DFT results

MnCr2PbSe6 in R3 by MACE-MPA-0 (machine-learned potential) -> lowest optical-branch frequency at the BZ center (negative for an imaginary mode) 52.44 cm^-1
Hf2Ti2MoIr3 in I-4m2 by PET-MAD-S 1.6 (machine-learned potential) -> lowest optical-branch frequency at the BZ center (negative for an imaginary mode) 73.37 cm^-1
SrAg2GeO4 in I222 by SevenNet-0 (machine-learned potential) -> lowest optical-branch frequency at the BZ center (negative for an imaginary mode) 51.87 cm^-1
CH3N3O2Se in P-1 by rVV10 -> lowest optical-branch frequency at the BZ center (negative for an imaginary mode) 51.36 cm^-1
NbMo3 in Immm by GGA-PBEsol -> lowest optical-branch frequency at the BZ center (negative for an imaginary mode) 107.9 cm^-1
TiMn2In in P4/mmm by GGA-PBEsol (remark: doubtful) -> lowest optical-branch frequency at the BZ center (negative for an imaginary mode) 120.6 cm^-1
ordered PbI1.5Br0.5 in P-3m1 by PET-MAD-S 1.6 (machine-learned potential) -> lowest optical-branch frequency at the BZ center (negative for an imaginary mode) -42.34 cm^-1
tetragonal CsO2 in I4/mmm, -1.2% (001) biaxial strain by PET-OMat-S (machine-learned potential) -> lowest optical-branch frequency at the BZ center (negative for an imaginary mode) 113.0 cm^-1
Mn2IrRu2PtAl2 in P-4m2 by SevenNet-0 (machine-learned potential) -> lowest optical-branch frequency at the BZ center (negative for an imaginary mode) 51.27 cm^-1
Ca2Ni4AgAs3 in P-4m2 by PET-OMat-S (machine-learned potential) -> lowest optical-branch frequency at the BZ center (negative for an imaginary mode) 54.35 cm^-1
COS in R3m, at a pressure of 1 GPa by r2SCAN+D3(BJ) -> lowest optical-branch frequency at the BZ center (negative for an imaginary mode) 127.6 cm^-1
ScCuO3 in Pbcm by MACE-MPA-0 (machine-learned potential) -> lowest optical-branch frequency at the BZ center (negative for an imaginary mode) -140.5 cm^-1
Ru2Co3Si10 in R-3m by PET-OMat-S (machine-learned potential) -> lowest optical-branch frequency at the BZ center (negative for an imaginary mode) 64.53 cm^-1
Pb3SnS3Te in Amm2 by PET-OMAD-S (machine-learned potential) -> lowest optical-branch frequency at the BZ center (negative for an imaginary mode) -76.35 cm^-1
Ba2GaNbO6 in P4/mmm, [100] axis strained uniaxially by -1.6% by GGA-PBEsol -> lowest optical-branch frequency at the BZ center (negative for an imaginary mode) -125.6 cm^-1
TaCo5Zn4 in P4/mmm by MACE-MPA-0 (machine-learned potential) -> lowest optical-branch frequency at the BZ center (negative for an imaginary mode) 66.16 cm^-1
Cr2WCo5 in Cmmm by GGA-PBEsol -> lowest optical-branch frequency at the BZ center (negative for an imaginary mode) 138.1 cm^-1
SrGeF6 in R-3m by PET-MAD-S 1.6 (machine-learned potential) -> lowest optical-branch frequency at the BZ center (negative for an imaginary mode) -63.24 cm^-1
AlW5 in C2/m by GGA-PBEsol -> lowest optical-branch frequency at the BZ center (negative for an imaginary mode) 116.4 cm^-1
La3In3ZrTe8 in R-3m by PET-OMAD-S (machine-learned potential) -> lowest optical-branch frequency at the BZ center (negative for an imaginary mode) 17.81 cm^-1
BaAg2Si in R3m by MACE-MPA-0 (machine-learned potential) -> lowest optical-branch frequency at the BZ center (negative for an imaginary mode) 58.47 cm^-1
Hg5ZnS3Se3 in P3m1 by PET-OMat-S (machine-learned potential) -> lowest optical-branch frequency at the BZ center (negative for an imaginary mode) 18.01 cm^-1
Au2CuSn in Fm-3m, at 4 GPa by r²SCAN -> lowest optical-branch frequency at the BZ center (negative for an imaginary mode) 83.70 cm^-1
C7H3F2N in P21/m, at a pressure of 3 GPa by r2SCAN+D3(BJ) -> lowest optical-branch frequency at the BZ center (negative for an imaginary mode) 49.45 cm^-1
Li4Au3Sb in I4/mmm by PET-MAD-S 1.6 (machine-learned potential) -> lowest optical-branch frequency at the BZ center (negative for an imaginary mode) 43.56 cm^-1
LiHfCoGe in F-43m by GGA-PBEsol -> lowest optical-branch frequency at the BZ center (negative for an imaginary mode) 187.8 cm^-1, average high-frequency dielectric constant 19.27, orientationally averaged refractive index in the long-wavelength limit 4.389, optical birefringence (extraordinary minus ordinary) 0.000
PtPd6Au in P4/mmm by PET-OMat-S (machine-learned potential) -> lowest optical-branch frequency at the BZ center (negative for an imaginary mode) 78.83 cm^-1
C2H6Cl5TaS in Cmc21 by rVV10 -> lowest optical-branch frequency at the BZ center (negative for an imaginary mode) 13.73 cm^-1
ordered Fe3Sn0.5Ge0.5 in P4/mmm by MACE-MPA-0 (machine-learned potential) -> lowest optical-branch frequency at the BZ center (negative for an imaginary mode) 110.5 cm^-1
Mn4Pd5 in I4/mmm by PET-OMat-S (machine-learned potential) (remark: not the ground state) -> lowest optical-branch frequency at the BZ center (negative for an imaginary mode) 67.48 cm^-1
FeCo2Ni9 in P4/mmm by SevenNet-0 (machine-learned potential) -> lowest optical-branch frequency at the BZ center (negative for an imaginary mode) 95.44 cm^-1
LuPtC2 in P4/nmm by PET-OMat-S (machine-learned potential) -> lowest optical-branch frequency at the BZ center (negative for an imaginary mode) -147.6 cm^-1